First-principles data

the hydrolysis of the Si–H bond of the silicon cluster model SiH(SiH<sub>3</sub>)F-H in water (neat H₂O, associative path, 3 added explicit H₂O) was studied in r²SCAN-D4/SMD//B3LYP-D4 (remark: this method missed its lab check), where its Gibbs energy of activation at 25 °C taken as the largest increase from the reactants or any preceding minimum equals 53.1 kJ/mol and its base-10 logarithm of the per-bond Eyring rate (s⁻¹) in neat water at 25 °C equals 3.5.

the aqueous cleavage of the Si-O bond of Si(OH)<sub>3</sub>-OSi(CH<sub>3</sub>)<sub>3</sub> (a cluster model of a silylated oxide or low-k film) by water (helped by H<sub>3</sub>PO<sub>4</sub>) (3 additional explicit water molecules, 1 M etchant, associative mechanism) was studied in ωB97M-V/SMD//B3LYP-D4 (remark: this method missed its lab check), where its Gibbs energy of activation at 25 °C taken as the largest increase from the reactants or any preceding minimum equals 82.2 kJ/mol, its log10 of the reaction rate per bond in 1/s from the Eyring equation at 25 °C with 1 M etchant equals -1.6 and its log10 k<sub>Eyring</sub> (second order, per bond, k in L mol⁻¹ s⁻¹, dilute limit, 25 °C) equals -1.6.

the aqueous cleavage of the Ge-Ge bond of GeH-Ge at a corner of a ten-atom cage cut from germanium and capped with H, as on a (111) face (a cluster model of germanium) by HF (3 further explicit waters, etchant at 1 mol/L, dissociative path) was studied in ωB97M-V/C-PCM//B3LYP-D4 (remark: this method missed its lab check; ωB97M-V's barriers for Ge and SiGe are far above those from measured etch rates), where its Gibbs energy of activation at 25 °C taken as the largest increase from the reactants or any preceding minimum equals 226.4 kJ/mol and its log10 of the reaction rate per bond in 1/s from the Eyring equation at 25 °C with 1 M etchant equals -26.9.

Within LC-ωPBE-D3(BJ)/SMD//B3LYP-D4, aqueous-phase Si–Si bond scission by water (aided by NH<sub>3</sub>) in the SiH<sub>2</sub>(OH)-SiH<sub>3</sub> cluster model of Si (3 additional explicit water molecules, 1 M etchant, associative mechanism) (remark: this method missed its lab check) is found to have a Gibbs energy of activation at 25 °C taken as the largest increase from the reactants or any preceding minimum of 67.9 kJ/mol and a log10 of the reaction rate per bond in 1/s from the Eyring equation at 25 °C with 1 M etchant of 0.9.

Within ωB97M-V/C-PCM//B3LYP-D4, the aqueous cleavage of the Si-Si bond of Si(SiH3)2(OH)-SiH3 (a cluster model of silicon) by OH⁻ (2 further explicit waters, etchant at 1 mol/L, associative path) (remark: this method missed its lab check) is found to have a Gibbs energy of activation at 25 °C taken as the largest increase from the reactants or any preceding minimum of 54.6 kJ/mol and a log10 of the reaction rate per bond in 1/s from the Eyring equation at 25 °C with 1 M etchant of 3.2.

Within ωB97M-V/SMD//B3LYP-D4, the aqueous cleavage of the Si-H bond of SiH2(CH3)-H (a cluster model of hydrogen-rich SiC or SiCO) by OH⁻ (3 further explicit waters, etchant at 1 mol/L, associative path) (remark: this method missed its lab check) is found to have a Gibbs energy of activation at 25 °C taken as the largest increase from the reactants or any preceding minimum of 63.6 kJ/mol, a log10 of the reaction rate per bond in 1/s from the Eyring equation at 25 °C with 1 M etchant of 1.6 and a log10 k<sub>Eyring</sub> (second order, per bond, k in L mol⁻¹ s⁻¹, dilute limit, 25 °C) of 1.6.

Within ωB97M-V/C-PCM//B3LYP-D4, the splitting of the silicon model compound Si(SiH<sub>3</sub>)F<sub>2</sub>-SiH<sub>3</sub> at the Si-Si bond by the F⁻ anion in water (no additional explicit waters, 1 M etchant, associative pathway) (remark: this method missed its lab check; rough, as its top isn't a saddle; with so few waters the barrier may be far off) is found to have a Gibbs energy of activation at 25 °C taken as the largest increase from the reactants or any preceding minimum of 65.7 kJ/mol and a log10 of the reaction rate per bond in 1/s from the Eyring equation at 25 °C with 1 M etchant of 1.3.

the aqueous oxidation of the Ge-Ge bond of GeH(GeH3)(OH)-GeH3 (a cluster model of germanium) by H2O2 with NH3 (3 further explicit waters, etchant at 1 mol/L, its parts already together, an alternative to the lowest path found, multistep oxidation) was studied in ωB97M-V/C-PCM//B3LYP-D4 (remark: this method missed its lab check; ωB97M-V's barriers for Ge and SiGe are far above those from measured etch rates), where its Gibbs energy of activation at 25 °C taken as the largest increase from the reactants or any preceding minimum equals 117.8 kJ/mol.